DFT results

Within DFT (r2SCAN), BaMg2Al2 (space group I4/mmm) is found to have an atomic volume of 27.6 A^3/atom.